Computed values

crystal; case; method; remark; result
amorphous HfO2 with 6.7 OH per nm²; reaction O-H* + Mo(cht)(CO)3 → O-Mo(CO)3(cht·H)* (Mo(cht)(CO)3 = tricarbonyl(cycloheptatriene)molybdenum), 1.19 nm² cell, gas at 10 Pa; transition-state theory on optB88-vdW//r2SCAN+rVV10; "r2SCAN+rVV10 missed its lab check on sticking probabilities; a higher saddle may lie on the way; a lower path may exist; one patch of a glass that a learned potential made; with estimated vibrations"; log10 of the rate constant of the reaction from the adsorbed state in s⁻¹ (250 °C) -3.6
TiN(111), with a full layer of O in the places of the next N, and H on one O in three; reaction O-H* + Ru(cymene)(chd) → O-Ru(chd)(cymene·H)* (Ru(cymene)(chd) = (1,3-cyclohexadiene)(p-cymene)ruthenium), 0.93 nm² cell, gas at 10 Pa; transition-state theory on rev-vdW-DF2//r2SCAN+rVV10; "this method missed its lab check on sticking probabilities; crowded by its periodic images; from a constrained structure, not a true saddle; the product can fall back, so it assumes a further step that takes 1 s; with estimated vibrations"; "log10 of the net rate per site in s⁻¹, ignoring competing reactions (150 °C) -17.0; log10 of the net rate per site in s⁻¹, ignoring competing reactions (250 °C) -16.7; log10 of the net rate per site in s⁻¹, ignoring competing reactions (350 °C) -16.4; log10 of the net rate per site in s⁻¹, ignoring competing reactions (450 °C) -16.2"
OH-terminated amorphous SiO2 (4.1 OH nm⁻²); reaction O-H* + Mn(EtCp)2 → O-Mn(EtCp)* + EtCpH (Mn(EtCp)2 = bis(ethylcyclopentadienyl)manganese), in-plane cell area 1.45 nm²; optB88-vdW//r2SCAN+rVV10; "not checked against measurements; one patch of a glass that a learned potential made; the slab has a lower form"; desorption energy of the gaseous product 1.55 eV
bare (0001) face of ruthenium; "reaction RuO4 → RuO3* + O* at a full inhibitor layer of butanoic acid (bound by nPrCOOH → C4H7O2* + ½ H2; 6.3 per nm²), in-plane cell area 1.57 nm²"; rev-vdW-DF2//r2SCAN+rVV10; "not checked against measurements; the inhibitors move aside, over an unknown barrier"; reaction energy (from the separated reactants to the adsorbed products) -2.78 eV